First-principles data

Formula	Space group	Case	Method	Remark	Result
BaPd5	P6/mmm	r2SCAN structure	r2SCAN+SOC + Boltzmann transport with a constant relaxation time	the same calculation in r2SCAN missed its lab check on Hall coefficients for a constant mean free path; a component's sign depends on the scattering that is assumed	ordinary Hall coefficient for B ∥ a and ωcτ ≪ 1 at 295 K (RH < 0 for electrons) -1.09 ×10⁻¹⁰ m³/C; low-field ordinary Hall coefficient RH at 295 K for B ∥ c 1.79 ×10⁻¹⁰ m³/C; ordinary RH at 295 K (low-field limit, directional average, negative if electron-like) -0.133 ×10⁻¹⁰ m³/C
gaseous PCl2(NHtBu)⁺	-	doublet, cation of: (tert-butylamino)dichlorophosphine	ωB97X-D3(BJ)	the ion is at best metastable	shortest central atom–ligand distance d(P–Cl) 1.966 Å; center-to-ligand d_max(P–Cl) 1.976 Å; distance between the phosphorus and nitrogen atoms 1.613 Å; θ_Cl-P-Cl 109 degrees; minimum Cl-P-N angle 107 degrees; largest Cl–P–N bond angle 113 degrees
methylated a-SiO2 slab modeling SiOCH, bearing 2.8 Si-CH3 groups and 1.4 OH groups per nm²	-	reaction O-H* + Ru(tmm)(CO)3 → O-Ru(CO)3(tmm·H)* (Ru(tmm)(CO)3 = tricarbonyl(trimethylenemethane)ruthenium) at a full inhibitor layer of bis(dimethylamino)dimethylsilane (bound by SiMe2(NMe2)2 + H* → SiC4H12N* + C2H7N; 0.7 per nm²), supercell area 1.45 nm², p_gas = 10 Pa	transition-state theory on optB88-vdW//r2SCAN+rVV10	not checked against measurements; one patch of a glass that a learned potential made; the slab may have a lower form; with estimated vibrations	log10 of the rate constant from the adsorbed state in s⁻¹ at 250 °C -3.9
amorphous InGaZnO4 (cooled at 3 K/ps)	-	O atom (bonded to 2 In and 1 Zn at 1.86 to 2.10 Å), defect-free, quenched sample 8	HSE06 on r2SCAN geometries	such values missed their lab check; a learned potential made the glass	NQCC C_Q for ¹⁷O 4.47 MHz
CH2C(O)CHC(CH2)O* dissociation to CH2C(O)CHC(CH)O* + H* at the (0001) surface of ruthenium	-	-	rev-vdW-DF2	-	r(C···H) of the scissile bond in the transition structure 1.65 Å; magnitude of the imaginary vibrational wavenumber at the saddle point, slab kept rigid 831 cm^-1; net QTAIM charge on the adsorbate in the transition state -1.30 e; zero-point vibrational energy correction to the forward reaction barrier -0.19 eV
the gas-phase dissociation GaF3 → GaF2 + F	-	-	r2SCAN-D4//ωB97X-D3(BJ)	not checked against measurements	BDE at 0 K 5.03 eV
clean (100)-oriented TiN surface	-	O atom (bonded to C, and to Ti of the surface) of intact adsorbed tBuCOOH, surface concentration Γ = 0.86 nm⁻²	PBEsol ΔSCF on r2SCAN+rVV10 geometries	not checked against measurements; at best metastable, as a reacted form is lower; the hole is probably overscreened in this small cell	core-level O 1s binding-energy shift (relative to O bonded to C in gaseous tBuCOOH, after adding the adsorbate-free surface's work function) -3.66 eV
MoP	P-6m2	vacancy-mediated ruthenium diffusion, P-site substitutional–vacancy pair, vacancy also on the P site	RPBE on r2SCAN geometries	not checked against measurements; an upper bound; a lower path may be missing; activation energies built on it missed their lab check	migration barrier within the (001) plane 1.94 eV; upper limit on the migration energy for diffusion in all three dimensions 3.11 eV; highest saddle-point energy for solute jumps, relative to the most stable solute–vacancy pair 1.32 eV